First-principles data

When R-3m NaLuS2(10-14) on Pnma InSbS3(001) is calculated with r2SCAN+rVV10, the separation work is 0.343 J/m², the shortest interatomic distance across the interface is 2.80 Å and the interface dipole (ID) is -0.304 eV.
When tetragonal Ca4Sb2O(001)/tetragonal SnO2(100), lattice match 3 is calculated with r2SCAN+rVV10, the separation work is 0.995 J/m², the shortest interatomic distance across the interface is 2.26 Å and the interface dipole (ID) is -1.45 eV.
When orthorhombic LaGaO3(001)/tetragonal CuGaSe2(110), lattice match 2 is calculated with r2SCAN+rVV10, the separation work is 1.22 J/m², the shortest interatomic distance across the interface is 1.89 Å and the interface dipole (ID) is -1.35 eV.
When Fm-3m Pt(111) on R-3m LiCoO2(0001) is calculated with r2SCAN+rVV10 (remark: this method failed a lab check: work of separation), the separation work is 1.22 J/m².
We ran r2SCAN+rVV10 on cubic Li(110)/cubic HgPo(100), lattice match 2 and found that its separation work is 1.77 J/m², its shortest interatomic distance across the interface is 2.73 Å and its ΔΦ (Li relative to HgPo) is -1.69 eV.
We ran r2SCAN+rVV10 on cubic SiGe(110)/cubic Bi2Sn2O7(110) and found that its separation work is 1.43 J/m², its shortest interatomic distance across the interface is 1.64 Å and its interface dipole (ID) is 0.545 eV.
When orthorhombic BaGeO3(001)/tetragonal Cu2ZnSiTe4(001) is calculated with r2SCAN+rVV10, the separation work is 0.604 J/m², the shortest interatomic distance across the interface is 1.96 Å and the interface dipole (ID) is -1.39 eV.
We ran r2SCAN+rVV10 on cubic MgS(100)/cubic CsHgF3(100) and found that its separation work is 1.44 J/m², its shortest interatomic distance across the interface is 1.89 Å and its interface dipole (ID) is 0.410 eV.
When cubic YB12(100)/orthorhombic La2TiO5(001) is calculated with r2SCAN+rVV10 (remark: this method failed a lab check: work of separation), the separation work is 1.65 J/m².
We ran r2SCAN+rVV10 on cubic Ag(110)/tetragonal AgGaSe2(101) (remark: this method failed a lab check: work of separation) and found that its separation work is 1.25 J/m².
We ran r2SCAN+rVV10 on cubic Ag(110)/cubic HoAuSn(110), lattice match 2 (remark: this method failed a lab check: work of separation) and found that its separation work is 1.94 J/m².
When P4mm BaTiO3(100) on P4/nmm Bi2OS2(001) is calculated with r2SCAN+rVV10, the separation work is 1.26 J/m² and the shortest interatomic distance across the interface is 2.65 Å.
We ran r2SCAN+rVV10 on I4/m Hf5Te4(110) on P6/mmm CoSn(20-21) and found that its separation work is 1.26 J/m², its shortest interatomic distance across the interface is 2.41 Å and its ΔΦ (Hf5Te4 relative to CoSn) is -1.14 eV.
When Fd-3m ZrMo2(100) on C2/m Ni3Sn4(100) is calculated with r2SCAN+rVV10, the separation work is 3.99 J/m², the shortest interatomic distance across the interface is 2.41 Å and the ΔΦ (ZrMo2 relative to Ni3Sn4) is -0.602 eV.
We ran r2SCAN+rVV10 on P21/c TaON(11-1) on P2/c MgWO4(11-1) and found that its separation work is 1.87 J/m², its shortest interatomic distance across the interface is 1.92 Å and its interface dipole (ID) is 0.274 eV.
We ran r2SCAN+rVV10 on cubic Na(100)/cubic Ti2C(100) and found that its separation work is 0.904 J/m², its shortest interatomic distance across the interface is 2.45 Å and its ΔΦ (Na relative to Ti2C) is -1.13 eV.